Calculated properties

formula, symmetry, case, functional, remark, result
AuFe, Pm-3m, -, GAM, not the ground state, formation energy per atom 0.3 eV per atom
PbZnTe2, R-3m, at 1.5 GPa, DFT (PBEsol), -, "near-Fermi-level density of states (DOS, window half-width ≈ 0.2 eV) 0.232 states/eV per atom; mean Fermi velocity ⟨v_F⟩ 6.334 10⁵ m/s"
ordered FeSi4As1.5P2.5, P1, P1 order with 42% unlike pairs, DFT (LDA), -, calculated lowest direct band-gap energy E_dir 1.142 eV
ordered Co2HfSi1.5Ge0.5, Amm2, -, PET-OMat-S (machine-learned potential), -, Hill shear modulus 90.64 GPa; VRH Young's modulus 232.8 GPa; ν (Hill average) 0.284; longitudinal sound velocity v_l (polycrystalline) 5.739 km/s; polycrystalline transverse sound velocity 3.152 km/s; Debye temperature derived from elastic moduli 437.8 K
Nb2TiPtS8, P3m1, -, rev-vdW-DF2, -, calculated VBM–CBM gap 0.0 eV
Zn5CdS5Se, P3m1, -, DFT (PBEsol), -, ρ_calc 4.550 g cm⁻³; ⟨d_NN⟩ 2.346 Å; unit-cell edge length a 3.864 Å; c 19.15 Å; avg. NN distance at the Cd site (4 neighbors) 2.481 Å
chalcopyrite TlCuTe2, -, -, DFT (PBEsol), -, V/N 31 A^3/atom
Co2TiSi6, P-3m1, -2% biaxial strain in the (11-20) plane, DFT (r2SCAN), -, "near-Fermi-level density of states (DOS, window half-width ≈ 0.2 eV) 0.332 states/eV per atom; mean in-plane stress (negative in compression) -6.228 GPa"
NiPtSi2, Pm, -, DFT (PBEsol), -, calculated VBM–CBM gap 0.0 eV
InAu2Ce, Fm-3m, -, hybrid DFT (HSE06), -, "near-Fermi-level density of states (DOS, window half-width ≈ 0.2 eV) 0.324 states/eV per atom; spin polarisation near the Fermi level -3.69 %; largest single-site spin moment (m_max) 0.958 μ_B"
Zr4NiN5, I4/m, -, PET-OMat-S (machine-learned potential), -, wavenumber of the lowest-lying optical phonon at the Brillouin zone centre (negative if imaginary) -144.1 1/cm
InMg7, P-6m2, -, MACE-MPA-0 (machine-learned potential), without LO-TO splitting, ω_max(Γ) 218 1/cm
PtRhScLi, F-43m, -, PET-MAD-S 1.6 (machine-learned potential), -, Hill shear modulus 46.39 GPa; VRH Young's modulus 123.3 GPa; C11 163.8 GPa; C12 98.47 GPa; C44 58.66 GPa; ν (Hill average) 0.329
FeMnGe2, P4/mmm, -2.25% biaxial strain in the (100) plane, N12, doubtful: the cell isn't fully relaxed, V/N 11 A^3/atom
NbBiFe2O6, R3, -, mBJ, -, largest single-site spin moment (m_max) 3.702 μ_B
H2Ca2O3, P-3m1, -0.8% uniaxial strain along [11-20], HSE06+BSE, -, median optical excitation energy 9.001 eV
AlNi6Ti, Pmm2, -, PBEsol+SOC, -, "near-Fermi-level density of states (DOS, window half-width ≈ 0.2 eV) 0.805 states/eV per atom"
Cr2BaO5, Pmmn, +4.5% uniaxial strain along [001], HISS, -, calculated lowest direct band-gap energy E_dir 3.849 eV
ordered In0.25Ga0.75P0.25Sb0.75, Pmm2, -, PET-MAD-S 1.6 (machine-learned potential), -, formation energy per atom -0.2 eV per atom
Sc2Pb2O5, P4/mmm, -, mBEEF, -, electron effective mass m* 0.29 m_0
Ta3Cr2, I4/mmm, -, BEEF-vdW, -, V/N 16 A^3/atom
AlRe8Ti3, P3m1, -3% biaxial strain in the (0001) plane, DFT (PBEsol), -, V/N 15 A^3/atom
Ta2LuYN4O2, Fmm2, -, DFT (PBEsol), -, calculated lowest direct band-gap energy E_dir 1.003 eV
Ir4Ru5Ni, P4/mmm, -, DFT (PBEsol), -, V/N 13 A^3/atom
C22H14N2, P21/c, at 6 GPa, LMBJ, -, calculated VBM–CBM gap 2.1 eV
VTa3C2P2, P-3m1, -, PET-MAD-S 1.6 (machine-learned potential), -, V/N 13 A^3/atom
1T-PtS2, P-3m1, +2.25% shear strain between [11-20] and [0001], DFT (r2SCAN), doubtful, electron effective mass m* 0.30 m_0
CuBiSrS2Se, Cmcm, -, hybrid DFT (HSE06), -, calculated lowest direct band-gap energy E_dir 2.219 eV
Sn8PtPd5, P2/m, +1.2% shear strain between [001] and [010], DFT (r2SCAN), -, "near-Fermi-level density of states (DOS, window half-width ≈ 0.4 eV) 0.339 states/eV per atom; strain energy per atom 0.392 meV per atom; tangential stress 0.494 GPa"
Nb3Hf2Te4, Cm, -, HISS, -, "near-Fermi-level density of states (DOS, window half-width ≈ 0.2 eV) 0.297 states/eV per atom"
La5Pb2O12, C2/m, -, SevenNet-0 (machine-learned potential), -, incompressibility 109 GPa
FeLuGe2, Cmcm, -1.5% biaxial strain in the (001) plane, MACE-MPA-0 (machine-learned potential), -, strain energy per atom 1.413 meV per atom; mean in-plane stress (negative in compression) -0.757 GPa